r2SCAN+rVV10 run on C₈H₇Cl₄N₂O₂ (P2₁/m) finished: ω_p = 1.12 eV, root-mean-square Fermi velocity = 3.48 ×10⁵ m/s, ρ_0 × λ = 136 ×10⁻¹⁶ Ω m², lowest Drude plasma frequency = 0.06 eV, plasma frequency along the direction where it is highest = 1.92 eV, electrical resistivity times electron mean free path (ρ·λ) for transport along the best axis = 45.9 ×10⁻¹⁶ Ω m²
r2SCAN+U+rVV10 run on C3H3LiMnO6 (P213) finished: B_0 = 18 GPa
r2SCAN+rVV10 run on cesium potassium cerium sulfide CsKCeS₃ (C2/c) finished: E_f = -1.7 eV per atom
r²SCAN run on Mg₄Ru₂GeSi (P6̄m2) finished: interband contribution to ε_2 at 3 eV = 8.6, interband contribution to ε_2 at 5 eV = 7.8
r²SCAN run on Ag₂SbTe (Amm2) finished: g(E_F) = 0.34 per eV per atom
r²SCAN run on scandium hafnium zirconium phosphide Sc₂HfZrP₄ (P2/m) finished: ω_p = 5.06 eV, root-mean-square Fermi velocity = 7.00 ×10⁵ m/s, ρ_0 × λ = 14.3 ×10⁻¹⁶ Ω m², lowest Drude plasma frequency = 4.90 eV, plasma frequency along the direction where it is highest = 5.30 eV, electrical resistivity times electron mean free path (ρ·λ) for transport along the best axis = 13.3 ×10⁻¹⁶ Ω m²
r2SCAN+U run on U₃O₇F (Amm2) finished: average QTAIM charge of U = 2.94 e, average QTAIM charge of O = -1.15 e, average QTAIM charge of F = -0.77 e
r²SCAN run on Hf2Al4C5 (R-3m) finished: g(E_F) = 0.16 per eV per atom
r²SCAN run on potassium lithium rhodium oxide KLi₆RhO₆ (R3̄m) finished: interband contribution to ε_2 at 0.5 eV = 1.8, interband contribution to ε_2 at 0.75 eV = 0.00, interband contribution to ε_2 at 1 eV = 0.03, interband contribution to ε_2 at 1.25 eV = 0.41, interband contribution to ε_2 at 1.5 eV = 2.3, interband contribution to ε_2 at 2 eV = 4.9
r²SCAN run on Pd₃Cu₂Au₄ intermetallic (C2/m) finished: NN Pd–Au separation = 2.74 Å, NN Cu–Au separation = 2.75 Å
HSE run on sodium thallium rhodium oxide Na₂TlRhO₄ (P2/m) finished: computed band gap = 2.1 eV
r²SCAN run on La2MgIr4P3 (P-4m2) finished: E_f = -1.0 eV per atom
r2SCAN shifted to the HSE06 gap run on lithium cerium selenide Li₃CeSe₃ (R3̄) finished: direct-transition absorption onset at α = 1 × 10⁴ cm⁻¹ = 4.28 eV, computed energy difference ΔE (absorption onset minus band gap) = 0.81 eV, direct-transition absorption onset at α = 10 × 10⁴ cm⁻¹ = 5.47 eV, absorption coefficient at 589 nm from direct transitions = 0.00 per μm, limiting efficiency of a 0.5-micrometre-thick solar cell based on the direct absorption spectrum = 0.1 %
r²SCAN run on Y₆PtAu₅ intermetallic (Immm) finished: yttrium 4d density of states at the Fermi energy per eV per yttrium atom = 0.65, platinum 5d density of states at the Fermi energy per eV per platinum atom = 0.19, gold 5d density of states at the Fermi energy per eV per gold atom = 0.086
r²SCAN run on Cs₃RbCd₂Sn₂ intermetallic (Pm) finished: computed minimum direct band gap = 0.49 eV, computed SOC-corrected band gap = 0.49 eV
r2SCAN shifted to the HSE06 gap + spin-orbit coupling run on UO2Cl2·H2O (P21/m) finished: direct-transition absorption onset at α = 1 × 10⁴ cm⁻¹ = 3.90 eV, computed energy difference ΔE (absorption onset minus band gap) = 0.10 eV, direct-transition absorption onset at α = 10 × 10⁴ cm⁻¹ = 4.25 eV, absorption coefficient at 589 nm from direct transitions = 0.00 per μm, limiting efficiency of a 0.5-micrometre-thick solar cell based on the direct absorption spectrum = 0.1 %
HSE run on NaLi5Cl6 (C2/m) finished: computed minimum direct band gap = 7.45 eV, computed SOC-corrected band gap = 7.41 eV
HSE run on NASICON-type Na₄Zr₂Ge₃O₁₂ finished: computed band gap = 5.6 eV
r2SCAN+rVV10 run on sodium cadmium bromide Na₂CdBr₄ (Cmmm) finished: elastic stiffness constant C44 = 9.9 GPa, elastic stiffness constant C55 = 14.4 GPa, elastic stiffness constant C66 = 8.8 GPa
r²SCAN run on Nb₅Al₃ intermetallic (I4/mcm) finished: B_0 = 164 GPa
r²SCAN run on Ti₂RuAl₃ intermetallic (P6₃/mmc) finished: interband contribution to ε_2 at 0.5 eV = 47, interband contribution to ε_2 at 0.75 eV = 44, interband contribution to ε_2 at 1 eV = 40, interband contribution to ε_2 at 1.25 eV = 40, interband contribution to ε_2 at 1.5 eV = 36, interband contribution to ε_2 at 2 eV = 20
r²SCAN run on La7Ni3 (P63mc) finished: elastic stiffness constant C11 = 50.4 GPa, elastic stiffness constant C12 = 46.3 GPa, elastic stiffness constant C13 = 30.2 GPa, elastic stiffness constant C33 = 59.9 GPa, elastic stiffness constant C44 = 9.4 GPa
r²SCAN run on HgGa₄P₄Se (R3m) finished: m_h* (ab plane) = 0.73 mₑ, effective mass of holes in the c direction = 14 mₑ
r2SCAN+rVV10 run on rhombohedral Sb2Se3 (R-3m) finished: elastic stiffness constant C11 = 92.1 GPa, elastic stiffness constant C12 = 26.2 GPa, elastic stiffness constant C13 = 19.6 GPa, elastic stiffness constant C33 = 37.7 GPa, elastic stiffness constant C44 = 19.3 GPa, elastic stiffness constant C14 = -9.5 GPa